adsorbed MoONCl3 on β-phase Mo2N(001) with a mixed Mo–N termination / rev-vdW-DF2 (remark: some starts fell apart, so it may be short-lived) / shortest molybdenum-molybdenum bond from adsorbate to surface: 2.81 Å / minimum bond length from adsorbed-species chlorine to surface molybdenum: 2.46 Å / minimum bond length from adsorbed-species nitrogen to surface molybdenum: 2.02 Å / minimum bond length from adsorbed-species oxygen to surface molybdenum: 1.99 Å / longest molybdenum-chlorine bond length in the adsorbate: 2.53 Å / length of the Mo–N bond in the adsorbed state: 1.98 Å
BHN(CH3)2(a) → N(CH3)2(a) + BH(a) on the molybdenum (111) surface / harmonic transition-state theory on RPBE//rev-vdW-DF2 / log10 of the forward rate coefficient in s⁻¹ at 200 °C: 7.1 / log10 of the forward rate coefficient in s⁻¹ at 300 °C: 8.2 / log10 of the forward rate coefficient in s⁻¹ at 400 °C: 8.9 / lg(k_rev/s⁻¹) at 300 °C, site-normalised, unit coverages: 7.3
intermediate of the gas-phase reaction HfCpCl3 + HOSiH2OSiH2OH → Hf(OSiH2OSiH2OH)Cl3 + CpH, singlet, whose only reacting bonds are the old Hf-C and the old H-O and the new Hf-O and the new H-C; path: direct proton transfer from the second OH; second reactant: a molecular model of a pair of neighbouring silanols; surface modeled: silica / ωB97X-D3(BJ) / S − S(separated reactants) at 298 K and 1 bar: -203.1 J/(mol K) / length of the extra hafnium-oxygen bond connecting the two reaction partners: 1.96 Å / Mayer bond order (MBO) of the additional Hf–O bond linking the reactants: 0.98 / Hirshfeld fragment charge (first reactant): 0.03 e
the aqueous cleavage of the Si-C bond of Si(OH)3-CH2OH (a cluster model of a low-k film, as made or after a plasma) by water, 3 further explicit waters, in pure water, an alternative to the lowest path found, associative path / r2SCAN-D4/SMD//B3LYP-D4 (remark: this method missed its lab check) / ΔG‡(25 °C, largest rise from reactants or any earlier minimum): 160.4 kJ/mol
low-density a-InGaZnO4 model with ρ = 5.53 g·cm⁻³, Ga atom (bonded to 4 O; 3.26 Å from the defect) at an O vacancy (charge +2; the missing O was bonded to 1 In and 3 Zn; nearest metals Zn at 2.1 Å, In at 2.2 Å, Zn at 2.7 Å, Zn at 2.8 Å and Ga at 3.3 Å) / r²SCAN (remark: such values missed their lab check; a learned potential made the glass) / ⁷¹Ga quadrupolar coupling constant C_Q: -7.9 MHz / asymmetry parameter η of the electric field gradient tensor: 0.29
gas-phase reaction Zr(tBu)4 → ZrH(tBu)3 + Me2C=CH2 / PBE0-D3(BJ) / absolute value of the TS imaginary frequency: 92 cm-1 / C···H separation in the TS structure for the bond undergoing scission: 1.995 Å / Zr···C separation in the TS structure for the bond undergoing scission: 2.880 Å / transition-state Zr-H bond length (bond being formed): 1.855 Å
amorphous In-Ga oxide (In:Ga = 1:1), O atom (neighbours Ga at 1.95 Å (which has 5 O), In at 2.11 Å (6 O), In at 2.16 Å (6 O)), defect-free, quenched sample 4, 1 eV broadening, energy scale calibrated to ZnO's measured peak / r2SCAN with half a core hole (remark: not checked against measurements; a learned potential made the glass) / σ_peak (O K-edge absorption, 1st of 2 peaks): 1.06 Mb / X-ray absorption cross-section σ at the 2nd of 2 O K-edge peaks: 1.05 Mb
reaction Al(EtCp)I2* → AlI2* + (EtCp)* on Al/Co-terminated CoAl(110) / optB88-vdW//rev-vdW-DF2 (remark: this method puts whole depositions too far uphill; a bond is so stretched that an adsorbate may be little more than its pieces) / reaction energy with each species adsorbed separately: 0.12 eV
InGaZnO4 in the R3m structure with 2.78% F occupancy of the O positions (dopant density 1.4×10²¹ cm⁻³), crystal with Ga and Zn in separate layers, periodic array of neutral dopants, site beside 1 Ga and 3 Zn, at the undoped r2SCAN lattice, site symmetry m, no spin-orbit coupling / r²SCAN (remark: the same calculation in HSE06 missed its lab check; another form is close in energy, and other methods may prefer it) / calculated Δ(E_C − E_V) on doping for the host-like band edges: 0.026 eV
the aqueous cleavage of the Si-O bond of SiF3-OSi(OH)3 (a cluster model of SiO2) by water (helped by NH3), 3 further explicit waters, etchant at 1 mol/L, associative path / ωB97M-V/SMD//B3LYP-D4 (remark: this method missed its lab check) / electronic energy of the reactant complex relative to the isolated reactants: -68.8 kJ/mol / TS1 electronic energy relative to the free reactants (Si-O bond forms): -57.6 kJ/mol / relative electronic energy of the first intermediate (adduct, separated reactants = 0): -74.6 kJ/mol / TS2 electronic energy (2 × H transfer, vs. free reactants): -61.5 kJ/mol / ΔE_elec of INT2 (adduct) vs. separated reactants: -134.1 kJ/mol / relative electronic energy of TS3 (Si–O bond forming, separated reactants = 0): -100.3 kJ/mol
(101)-oriented alpha-cristobalite SiO2 with 4.9 Q3 Si-OH surface sites per nm², band of the bend of CH bonded to two C and Hf (mixed with the C-C stretch of CH bonded to two C and Hf; O-C stretch of CH3 bonded to O; the 2nd highest in wavenumber of 5 such; 6 modes per cell) at the reacting site after the step O-H* + Hf(MeCp)2Me(OMe) → O-Hf(MeCp)2(OMe)* + CH4, computational cell 1.6 nm² in area / r2SCAN+rVV10 (remark: such values missed their lab check in r2SCAN+rVV10; the product may have lower forms) / harmonic wavenumber of the lowest mode in the band: 1057 cm-1 / harmonic wavenumber of the highest mode in the band: 1098 cm-1 / harmonic vibrational frequency for an electric field normal to the surface: 1062 cm-1 / harmonic frequency ω as probed by a surface-parallel IR field: 1068 cm-1
P42/nmc tetragonal HfO2, Gd on 6.25% of cation sites, compensating O vacancies on 1.56% of O sites, in-plane lattice fixed to the polar phase's (001) plane at +2% biaxial strain, most stable orientation of this phase, one Hf30Gd2O63 special quasirandom structure / GGA-PBEsol (remark: not checked against measurements; the tetragonal cell is distorted, and is tetragonal only on average) / mean electronic dielectric constant: 4.93
non-crystalline Si3N4 with 4.3 surface NH2 and 4.3 surface NH per square nanometer, reaction [C2H3O2]* + Hf(MeCp)2Me(OMe) → Me* + [C2H3O2]Hf(MeCp)2(OMe) (Hf(MeCp)2Me(OMe) = methoxo(methyl)bis(methylcyclopentadienyl)hafnium) at a full inhibitor layer of acetic acid (bound by AcOH + NH2* → C2H3O2* + NH3; 4.3 per nm²), less one molecule per cell,, 10 Pa gas pressure, 1.16 nm² cell / transition-state theory on ωB97M-V//r2SCAN+rVV10 (remark: not checked against measurements; an unconfirmed saddle; its edge-sharing tetrahedra may be unusually reactive; one patch of a glass that a learned potential made; the slab has a lower form; with estimated vibrations) / log k (base 10, k in s⁻¹) for the surface reaction from the adsorbed state at 250 °C: -12.4
amorphous mixed oxide of indium, gallium and zinc in the atomic proportions 10:1:1, O atom (bonded to 4 In; to 3 In without the defect; 2.99 Å from the defect) at interstitial H (charge -1; as a hydroxyl; nearest metals In at 2.6 Å, In at 2.6 Å, In at 2.6 Å, In at 2.7 Å and In at 3.4 Å) / HSE06 on r2SCAN geometries (remark: such values missed their lab check; a learned potential made the glass; it may ionize in a larger cell; metals trap two of the electrons, and in HSE06 such forms are almost never as stable as charge +1) / ¹⁷O QCC (C_Q): -3.32 MHz
zinc blende GeSi, Se substitutional on Ge (Se_Ge), ordered configuration, +1 charge state, spin moment 1 μ_B / GGA-PBEsol (remark: from a small supercell, whose images affect the defect strongly) / Se-Si bond length (3 nearest Si atoms): 2.53 Å / Se–Si bond-stretching force constant (3 nearest Si neighbours): 2.1 eV/Å² / distance between Se and its 4th closest Si neighbour: 2.56 Å / bond-stretching force constant k between Se and its 4th closest Si atom: 2.6 eV/Å²
CHF3 adsorbed on Ge(100)-(2×1), with one Cl on each dimer atom, coverage 0.78 per nm², intact / ωB97M-V//r2SCAN+rVV10 (remark: not checked against measurements) / adsorption energy (negative if bound): -0.19 eV